## gas-phase reaction Zr(OiPr)4 + HF → ZrF(OiPr)3 + iPrOH
r²SCAN-D4//PBE0-D3(BJ) results
remark: not checked against measurements; the saddle lies below the separated products; the reactants first form a complex; the barrier from the reactants' complex may be much higher
apparent enthalpy barrier of the single step at 298 K, relative to infinitely separated reactants: -56.9 kJ/mol

## the gas-phase reaction Hf(CH3O)3Cp + SiH(OSiH3)3 → Hf(Si(OSiH3)3)(CH3O)2Cp + CH3OH, second reactant: a molecular model of a hydride; surface modeled: silica
PW6B95-D3(BJ)//ωB97X-D3(BJ) results
remark: not checked against measurements
enthalpy of the singlet transition state relative to the separated reactants at 298 K: 139.6 kJ/mol

## gas-phase reaction TiH(NEt2)3 → Ti(NEt2)2 + HNEt2
r²SCAN-D4//PBE0-D3(BJ) results
remark: not checked against measurements; the saddle lies below the separated products; the program warned about an electronic state; the products need a change of spin
enthalpy of activation, ΔH‡, at T = 298 K for one step: 207.3 kJ/mol

## gas-phase reaction PH2(NEt2) → PH3 + EtN=CHMe
CCSD(T)//PBE0-D3(BJ) results
remark: not checked against measurements
enthalpy of activation, ΔH‡, at T = 298 K for one step: 321.6 kJ/mol

## gas-phase reaction Pt(MeCp)Me3 + NH3 → PtMe3(NH2) + MeCpH
r²SCAN-D4//PBE0-D3(BJ) results
remark: not checked against measurements; the saddle lies below the separated products; the barrier from the reactants' complex may be much higher
apparent enthalpy barrier of the single step at 298 K, relative to infinitely separated reactants: 93.1 kJ/mol

## the gas-phase reaction SiMe(OMe)3 + HF → SiMeF(OMe)2 + MeOH
r²SCAN-D4//PBE0-D3(BJ) results
remark: not checked against measurements; the barrier from the reactants' complex may be much higher
apparent enthalpy barrier of the single step at 298 K, relative to infinitely separated reactants: 40.4 kJ/mol

## gas-phase reaction Nb(NEt2)5 → Nb(NHEt)(NEt2)4 + C2H4
ωB97M(2)//PBE0-D3(BJ) results
remark: not checked against measurements
enthalpy of activation, ΔH‡, at T = 298 K for one step: 269.9 kJ/mol

## gas-phase reaction Ni(dmamp)2 + NH3 → Ni(NH2)(dmamp) + Hdmamp, dmamp: 1-dimethylamino-2-methyl-2-propoxo
PBE0-D3(BJ) results
remark: not checked against measurements; the saddle lies below the separated products; a ground state's spin is unsure; the products need a change of spin; the barrier from the reactants' complex may be much higher
apparent enthalpy barrier of the single step at 298 K, relative to infinitely separated reactants: 61.2 kJ/mol
activation entropy ΔS‡ at 298 K and 1 bar, elementary step, referenced to the isolated reactants: -146 J/(mol K)

## gas-phase reaction SnEtCl3 → SnHCl3 + C2H4
ωB97M-V//PBE0-D3(BJ) results
remark: not checked against measurements
enthalpy of activation, ΔH‡, at T = 298 K for one step: 313.0 kJ/mol
ΔG‡ (298 K, 1 bar), one step: 318 kJ/mol
ΔG‡ (500 K, 1 bar), one step: 320 kJ/mol
ΔG‡ (700 K, 1 bar), one step: 322 kJ/mol

## gas-phase reaction MoH2Cp2 + SiCl(OSiH3)3 → MoH2CpCl + Si(OSiH3)3(cyclo[CHCHCHCHCH]), second reactant: a molecular model of a chloride; surface modeled: silica
r²SCAN-D4//ωB97X-D3(BJ) results
remark: not checked against measurements; the saddle lies below the separated products
enthalpy of the singlet transition state relative to the separated reactants at 298 K: 175.5 kJ/mol

## gas-phase reaction SiH(NMe2)3 + NH3 → SiH(NH2)(NMe2)2 + HNMe2
ωB97M(2)//PBE0-D3(BJ) results
remark: not checked against measurements; the barrier from the reactants' complex may be much higher
apparent enthalpy barrier of the single step at 298 K, relative to infinitely separated reactants: 110.4 kJ/mol

## the gas-phase reaction Rh(C5Me5)(cod) + H2 → RhH(cod) + C5Me5H, cod: 1,5-cyclooctadiene
r²SCAN-D4//PBE0-D3(BJ) results
remark: not checked against measurements; the saddle lies below the separated products; oxidative addition wasn't searched
apparent enthalpy barrier of the single step at 298 K, relative to infinitely separated reactants: 152.7 kJ/mol

## gas-phase abstraction pathway from CoCl2 + H to CoCl + HCl
PBE0-D3(BJ)//ωB97X-D3(BJ) results
remark: the same calculation in ωB97M-V missed its lab check on activation energies; the saddle lies below the separated products
activation enthalpy at 298 K relative to the separated reactants on the triplet surface: -105.6 kJ/mol

## gas-phase reaction Co(MeCp)(CO)2 + NH3 → Co(NH2)(CO)2 + MeCpH
r²SCAN-D4//PBE0-D3(BJ) results
remark: not checked against measurements; the saddle lies below the separated products; the products need a change of spin; the barrier from the reactants' complex may be much higher
apparent enthalpy barrier of the single step at 298 K, relative to infinitely separated reactants: 167.7 kJ/mol

## the gas-phase reaction HfEtCl3 → HfHCl3 + C2H4
PBE0-D3(BJ) results
remark: not checked against measurements; the saddle lies below the separated products
enthalpy of activation, ΔH‡, at T = 298 K for one step: 131.9 kJ/mol
ΔS‡ (298 K, 1 bar), one step: -19 J/(mol K)

## gas-phase reaction Hf(CH3O)3Cp + SiH3OH → Hf(OSiH3)(CH3O)3 + CpH, second reactant: a molecular model of a lone silanol, in its smallest model; surface modeled: silica
ωB97M-V//ωB97X-D3(BJ) results
remark: not checked against measurements
enthalpy of the singlet transition state relative to the separated reactants at 298 K: 42.9 kJ/mol

## gas-phase reaction SbH2(NH2) → SbH + NH3
PBE0-D3(BJ) results
remark: not checked against measurements; the products need a change of spin
enthalpy of activation, ΔH‡, at T = 298 K for one step: 181.0 kJ/mol
ΔS‡ (298 K, 1 bar), one step: 2 J/(mol K)

## gas-phase reaction Al(acac)I2 → Al(CH3)I2 + CH3C(O)CHCO, acac: acetylacetonate
r²SCAN-D4//PBE0-D3(BJ) results
remark: the same calculation in ωB97M-V missed its lab check on main-group barriers; the saddle lies below the separated products; a bond opens before this saddle, over an unknown barrier
ΔH‡ at 298 K for one step: 267.3 kJ/mol

## the gas-phase reaction Hf(NHEt)(NMe2)3 → HfH(NMe2)3 + HN=CHMe
ωB97M(2)//PBE0-D3(BJ) results
remark: not checked against measurements; the saddle lies below the separated products
enthalpy of activation, ΔH‡, at T = 298 K for one step: 156.3 kJ/mol

## the gas-phase abstraction AlH(CH3)2 + NH2 → AlH(CH2)(CH3) + NH3
PBE0-D3(BJ)//ωB97X-D3(BJ) results
remark: the same calculation in ωB97M-V missed its lab check on activation energies; the saddle lies below the separated products
H(TS) − H(separated reactants) at 298 K on the doublet (S = 1/2) surface: -47.7 kJ/mol

## gas-phase reaction Al(iPr)3 + NH3 → Al(iPr)2(NH2) + C3H8
ωB97M(2)//PBE0-D3(BJ) results
remark: not checked against measurements; the barrier from the reactants' complex may be much higher
apparent enthalpy barrier of the single step at 298 K, relative to infinitely separated reactants: 5.0 kJ/mol

## insertion reaction SnCl4 + SiCl2 → Sn(SiCl3)Cl3 in the gas phase
CCSD(T)//ωB97X-D3(BJ) results
remark: the same calculation in ωB97M-V missed its lab check on activation energies; its basis overbinds saddles with such heavy atoms, so the barrier is probably too low
enthalpy of the singlet transition state relative to the separated reactants at 298 K: 0.0 kJ/mol

## gas-phase reaction Ta((CH3)3CN)(N(CH3)2)3 → TaH((CH3)3CN)(N(CH3)2)2 + CH3NCH2
PBE0-D3(BJ) results
remark: the same calculation in ωB97M-V missed its lab check on main-group barriers; the saddle lies below the separated products
ΔH‡ at 298 K for one step: 192.9 kJ/mol
entropy of activation at 298 K and 1 bar for a single step: -5 J/(mol K)

## the gas-phase oxidative addition RhCl(CO) + H2O → RhH(OH)Cl(CO)
r²SCAN-D4//ωB97X-D3(BJ) results
remark: the same calculation in ωB97M-V missed its lab check on activation energies
enthalpy of the singlet transition state relative to the separated reactants at 298 K: -1.9 kJ/mol

## reaction of WCl5 with SiHCl3 to form W(SiCl3)Cl4 and HCl in the gas phase
ωB97M-V//ωB97X-D3(BJ) (ωB97X-V for some structures) results
remark: not checked against measurements; strong spin-orbit coupling is left out
H(TS) − H(separated reactants) at 298 K on the doublet (S = 1/2) surface: 135.4 kJ/mol

## gas-phase reaction Zn(NEtMe)2 → ZnH(NEtMe) + MeN=CHMe
r²SCAN-D4//PBE0-D3(BJ) results
remark: not checked against measurements
enthalpy of activation, ΔH‡, at T = 298 K for one step: 156.1 kJ/mol

## gas-phase reaction GaI3 + HF → GaFI2 + HI
CCSD(T)//PBE0-D3(BJ) results
remark: not checked against measurements; the saddle lies below the separated products; the barrier from the reactants' complex may be much higher
apparent enthalpy barrier of the single step at 298 K, relative to infinitely separated reactants: 41.7 kJ/mol

## the gas-phase protolysis BBr3 + HCl → BBr2Cl + HBr
PW6B95-D3(BJ)//ωB97X-D3(BJ) results
remark: the same calculation in ωB97M-V missed its lab check on activation energies
enthalpy of the singlet transition state relative to the separated reactants at 298 K: 79.8 kJ/mol

## gas-phase reaction SiCl3(NMe2) → SiHCl3 + MeN=CH2
PBE0-D3(BJ) results
remark: not checked against measurements
enthalpy of activation, ΔH‡, at T = 298 K for one step: 308.9 kJ/mol
ΔS‡ (298 K, 1 bar), one step: -2 J/(mol K)

## the gas-phase reaction CrO2Et2 → CrO2HEt + C2H4
ωB97M(2)//ωB97M-V results
remark: not checked against measurements
enthalpy of activation, ΔH‡, at T = 298 K for one step: 122.6 kJ/mol

## gas-phase reaction Al(CH3CH(CH2)CH3)2(EtCp) → Al(CH3CH(CH2)CH3)(EtCp)(CH3) + CH3CHCH2
r²SCAN-D4//PBE0-D3(BJ) results
remark: the same calculation in ωB97M-V missed its lab check on main-group barriers; a bond opens before this saddle, over an unknown barrier
ΔH‡ at 298 K for one step: 158.7 kJ/mol

## gas-phase reaction AsH2(NEtMe) → AsH2(NHMe) + C2H4
CCSD(T)//PBE0-D3(BJ) results
remark: not checked against measurements
enthalpy of activation, ΔH‡, at T = 298 K for one step: 270.6 kJ/mol